Calculations on ordered WS0.5Se0.5Te in P3m1 with r2SCAN+D3(BJ) yield a shear modulus (VRH average) of 37.09 GPa, an E_VRH of 88.81 GPa, an elastic constant C11 of 180.1 GPa, an elastic constant C12 of 33.33 GPa and an elastic constant C13 of 10.93 GPa.

Calculations on Fe6CoMn2Ni3 in P4mm with GGA-PBEsol (remark: doubtful) yield a density of states within about 0.4 eV of the Fermi energy of 1.132 states/eV per atom, a spin polarisation in the vicinity of the Fermi level of -14.80 % and a maximum local spin moment of 2.509 Bohr magnetons.

Calculations on BiAs7S12 in Pm with PET-OMat-S+D3(BJ) (machine-learned potential) yield an average volume per atom of 22 A^3/atom.

With HSE, we obtain for MnRbFrF5 in Pmmm an E_f of -2.9 eV per atom.

With rev-vdW-DF2, we obtain for Sn4Pt in P3121 a density of states within about 0.4 eV of the Fermi energy of 0.400 states/eV per atom.

Calculations on Hf2Ti2In2AlGa in Pmm2 with SevenNet-0 (machine-learned potential) yield an average volume per atom of 19 A^3/atom.

Calculations on Mn4TaTi in F-43m with rev-vdW-DF2 (remark: doubtful: it includes the strain energy of another functional's geometry) yield an E_f of -0.3 eV per atom.

With r²SCAN, we obtain for Cs4Au2PBi in Amm2 (remark: doubtful: two programs disagree under PBEsol) an effective mass of electrons of 0.50 m_e.